formula & space group & case & functional & density of states within about 0.2 eV of the Fermi level [states/eV per atom] \\
\hline
Hf4C3 & R-3m & (11-20) surface, 8.2 Å film & r²SCAN+SOC & 0.418 \\